DFT results

According to DFT-LDA, Ag₂CeAs₂ [P-3m1] (-1% biaxial strain in the (10-10) plane) has a theoretical min. direct gap of 0.449 eV. At the PW91 level, hafnium germanate [P-4m2] shows a theoretical min. direct gap of 1.211 eV. According to HSE06@PBE, InAlN2 [Cm] has a theoretical min. direct gap of 2.274 eV. Experiment gives Al0.5In0.5N (alloy, wurtzite, P63mc) an optical gap of 2.56 eV (film, sputtered on sapphire, degenerate n-type 10^20-10^21 cm-3, Burstein-Moss shifted). According to PBEsol0, brookite TiO2 [Pbca] has a theoretical min. direct gap of 4.536 eV. Experimentally, it has a band gap of 3.13 eV (brookite). According to DFT-LDA, Li5F3Cl2 [R-3m] (at 3 GPa) has a theoretical min. direct gap of 4.472 eV. According to DFT (PBEsol), AuBS₂ [I-42d] (on the lattice of AgBS2) has a theoretical min. direct gap of 1.451 eV. According to HSE06@PBE, HfZrSn₂S₈ [C2/m] (+1% uniaxial strain along [010]) has a theoretical min. direct gap of 1.132 eV. At the DFT (PBEsol) level, PbSrHfZrO6 [F-43m] shows a theoretical min. direct gap of 3.100 eV.